DFT results

According to ωB97M-V//ωB97X-D3(BJ), the ligand-exchange pathway from TiI4 + Al(C2H5)3 to Ti(C2H5)I3 + Al(C2H5)2I in the gas phase has a Eckart tunneling factor at the highest transition state (100 °C) of 1, a Eckart tunneling factor at the highest transition state (200 °C) of 1, a Eckart tunneling factor at the highest transition state (300 °C) of 1 and a Eckart tunneling factor at the highest transition state (400 °C) of 1.
At the ωB97M-V//ωB97X-D3(BJ) level, the ligand-exchange pathway from BCl3 + SiH3N(CH3)2 to BCl2N(CH3)2 + SiH3Cl in the gas phase shows a Eckart tunneling factor at the highest transition state (100 °C) of 1, a Eckart tunneling factor at the highest transition state (200 °C) of 1, a Eckart tunneling factor at the highest transition state (300 °C) of 1 and a Eckart tunneling factor at the highest transition state (400 °C) of 1.
At the ωB97M-V//ωB97X-D3(BJ) level, the gas-phase protolysis NiCp2 + HCOOH → Ni(HCOO)Cp + CpH shows a Eckart tunneling factor at the highest transition state (100 °C) of 4.1, a Eckart tunneling factor at the highest transition state (200 °C) of 2.3, a Eckart tunneling factor at the highest transition state (300 °C) of 1.8 and a Eckart tunneling factor at the highest transition state (400 °C) of 1.5.
According to ωB97M-V//ωB97X-D3(BJ), Pt(CH3)2(CO) + Si2H6 → Pt(SiH3)2(CH3)2(CO) (gas phase, oxidative addition) has a Eckart tunneling factor at the highest transition state (100 °C) of 1, a Eckart tunneling factor at the highest transition state (200 °C) of 1, a Eckart tunneling factor at the highest transition state (300 °C) of 1 and a Eckart tunneling factor at the highest transition state (400 °C) of 1.
At the ωB97M-V//ωB97X-D3(BJ) level, the gas-phase oxidative addition Rh(C2H4)(acac) + SiH2Cl2 → Rh(SiH2Cl)(C2H4)(acac)Cl (acac: acetylacetonate) shows a Eckart tunneling factor at the highest transition state (100 °C) of 1, a Eckart tunneling factor at the highest transition state (200 °C) of 1, a Eckart tunneling factor at the highest transition state (300 °C) of 1 and a Eckart tunneling factor at the highest transition state (400 °C) of 1.
According to ωB97M-V//ωB97X-D3(BJ), the abstraction MoCl4(g) + CH3(g) → MoCl3(g) + CH3Cl(g) has a Eckart tunneling factor at the highest transition state (100 °C) of 1.2, a Eckart tunneling factor at the highest transition state (200 °C) of 1.1, a Eckart tunneling factor at the highest transition state (300 °C) of 1.1 and a Eckart tunneling factor at the highest transition state (400 °C) of 1.1.
According to ωB97M-V//ωB97X-D3(BJ), the gas-phase reaction H2O + cyclo[CH2SiH2CH2SiH2] → CH3SiH2CH2SiH2OH (second reactant: a molecular model of a carbosilane ring of two Si; surface modeled: a low-k organosilicate) has a Eckart tunneling factor at the highest transition state (100 °C) of 1.4, a Eckart tunneling factor at the highest transition state (200 °C) of 1.3, a Eckart tunneling factor at the highest transition state (300 °C) of 1.2 and a Eckart tunneling factor at the highest transition state (400 °C) of 1.1.
At the ωB97M-V//ωB97X-D3(BJ) level, the ligand-exchange pathway from SiH3N(CH3)2 + AlI3 to SiH2IN(CH3)2 + AlHI2 in the gas phase shows a Eckart tunneling factor at the highest transition state (100 °C) of 1, a Eckart tunneling factor at the highest transition state (200 °C) of 1, a Eckart tunneling factor at the highest transition state (300 °C) of 1 and a Eckart tunneling factor at the highest transition state (400 °C) of 1.
According to ωB97M-V//ωB97X-D3(BJ), the ligand-exchange pathway from Rh(CH2CHCH2)3 + AlH3 to RhH(CH2CHCH2)2 + AlH2(CH2CHCH2) in the gas phase has a Eckart tunneling factor at the highest transition state (100 °C) of 1, a Eckart tunneling factor at the highest transition state (200 °C) of 1, a Eckart tunneling factor at the highest transition state (300 °C) of 1 and a Eckart tunneling factor at the highest transition state (400 °C) of 1.
According to ωB97M-V//ωB97X-D3(BJ), the ligand-exchange pathway from TaF5 + BCl3 to TaClF4 + BCl2F in the gas phase has a Eckart tunneling factor at the highest transition state (100 °C) of 1, a Eckart tunneling factor at the highest transition state (200 °C) of 1, a Eckart tunneling factor at the highest transition state (300 °C) of 1 and a Eckart tunneling factor at the highest transition state (400 °C) of 1.
According to ωB97M-V//ωB97X-D3(BJ), the gas-phase reaction Al(CH3)3 + Si(OH)(OSiH3)3 → Al(CH3)2(OH) + Si(CH3)(OSiH3)3 (second reactant: a molecular model of a lone silanol; surface modeled: silica) has a Eckart tunneling factor at the highest transition state (100 °C) of 1, a Eckart tunneling factor at the highest transition state (200 °C) of 1, a Eckart tunneling factor at the highest transition state (300 °C) of 1 and a Eckart tunneling factor at the highest transition state (400 °C) of 1.
At the ωB97M-V//ωB97X-D3(BJ) level, the gas-phase abstraction Ir(MeCp)(chd) + NH2 → Ir(cyclo[C(CH2)CHCHCHCH])(chd) + NH3 (chd: 1,3-cyclohexadiene) shows a Eckart tunneling factor at the highest transition state (100 °C) of 8.6, a Eckart tunneling factor at the highest transition state (200 °C) of 3.7, a Eckart tunneling factor at the highest transition state (300 °C) of 2.4 and a Eckart tunneling factor at the highest transition state (400 °C) of 1.9.
At the ωB97M-V//ωB97X-D3(BJ) level, the gas-phase ligand exchange Pt(CH3)3Cp + AlH3 → PtH(CH3)2Cp + AlH2(CH3) shows a Eckart tunneling factor at the highest transition state (100 °C) of 1.1, a Eckart tunneling factor at the highest transition state (200 °C) of 1, a Eckart tunneling factor at the highest transition state (300 °C) of 1 and a Eckart tunneling factor at the highest transition state (400 °C) of 1.
At the ωB97M-V//ωB97X-D3(BJ) level, the gas-phase reaction RuO4 + SiH(OSiH3)3 → RuH(O)3(OSi(OSiH3)3) (second reactant: a molecular model of a hydride; surface modeled: silica) shows a Eckart tunneling factor at the highest transition state (100 °C) of 1, a Eckart tunneling factor at the highest transition state (200 °C) of 1, a Eckart tunneling factor at the highest transition state (300 °C) of 1 and a Eckart tunneling factor at the highest transition state (400 °C) of 1.
At the ωB97M-V//ωB97X-D3(BJ) level, RhH(acac)(OH) formation from Rh(acac) and H2O via gas-phase oxidative addition (acac: acetylacetonate) shows a Eckart tunneling factor at the highest transition state (100 °C, singlet path) of 2, a Eckart tunneling factor at the highest transition state (200 °C, singlet path) of 1.5, a Eckart tunneling factor at the highest transition state (300 °C, singlet path) of 1.3 and a Eckart tunneling factor at the highest transition state (400 °C, singlet path) of 1.2.
At the ωB97M-V//ωB97X-D3(BJ) level, the protolytic elimination of HF from SiF4 + CH3OH to form SiF3OCH3 in the gas phase shows a Eckart tunneling factor at the highest transition state (100 °C) of 1.5, a Eckart tunneling factor at the highest transition state (200 °C) of 1.3, a Eckart tunneling factor at the highest transition state (300 °C) of 1.2 and a Eckart tunneling factor at the highest transition state (400 °C) of 1.1.